First-principles data

We ran DFT-PBEsol on Ni3Cu5 (P4mm) and found that its formation energy is 0.02 eV/atom.

We ran PET-OMat-S (machine-learned potential) on Hf2MoSi2 (C2/m) (remark: without LO-TO splitting) and found that its top zone-centre optical mode is 501 cm-1.

We ran TASK on In2B3N5 (I-4m2) (at 2 GPa) and found that its calculated direct band gap is 1.203 eV.

When Os2Co3Ge (P-3m1, no. 164) is calculated with WC, the magnetic moment per atom is 0.26 μB per atom.

We ran DFT-r2SCAN on Zn4SSeTe2 (C2/m, no. 12) and found that its atomic volume is 20.5 Å³ per atom.

When chalcopyrite CuBSe2 (I-42d, no. 122) (biaxial ε∥ = -0.5%, (100) plane) is calculated with DFT-PBEsol, the hole conductivity effective mass (directional harmonic mean) is 0.332 mₑ, the median optical transition energy is 4.509 eV, the elastic strain energy is 0.399 meV per atom and the mean biaxial stress (tension positive) is -0.739 GPa.

When BaSrCdLaTe4 (Imma) (Imma order with 50% unlike pairs) is calculated with r²SCAN+SOC (remark: doubtful: it includes the strain energy of another functional's geometry), the energy difference ΔE with respect to the P2/m ordered configuration is 1.258 meV per atom.

When YNiAg (Pmma) is calculated with HISS, the calculated energy band gap is 0.00 eV.

We ran r²SCAN+rVV10 on SrCa3Ni4 (P3m1) and found that its formation energy is -0.06 eV/atom.

When TiAgAl3 (P3m1, no. 156) (at p = 10 GPa) is calculated with WC, the density of states within about 0.2 eV of the Fermi energy is 0.594 states/eV per atom.

We ran DFT-HSE06 on Al3In3P2Bi3Sb (Pmm2, no. 25) and found that its calculated energy band gap is 0.00 eV.

We ran DFT-r2SCAN on CrW2CN2 (I4/mmm, no. 139) and found that its formation energy is 0.00 eV/atom.

We ran DFT-PBEsol on Cr8Al (I4/mmm, no. 139) and found that its atomic volume is 11.4 Å³ per atom.

When Mn3Pt4Ni (Cmmm, no. 65) is calculated with MACE-MPA-0 (machine-learned potential), the Hill shear modulus is 75.18 GPa, the VRH Young's modulus is 199.4 GPa, the VRH Poisson's ratio is 0.326, the polycrystalline P-wave velocity is 4.509 km/s, the transverse acoustic velocity vT in polycrystalline form is 2.292 km/s and the Debye temperature from elastic wave velocities is 313.2 K.

When Ca4FeNi2C5 (C2/m, no. 12) (biaxial ε∥ = -3%, (001) plane) is calculated with DFT-PBEsol (remark: not the ground state), the maximum first-shell bond length around calcium is 3.216 angstrom and the lattice strain Δd/d0 of the (001) planes is 3.736 %.

Measurements on Ga0.5In0.5As (alloy) find a band gap of 0.8 eV (polycrystal, 100 K, direct, n = 5e16 to 2.5e18 cm-3, photoconductivity). When InGaAs2 (P3m1, no. 156) (at the lattice parameters of InGaP2) is calculated with DFT-HSE06, the calculated energy band gap is 0.99 eV.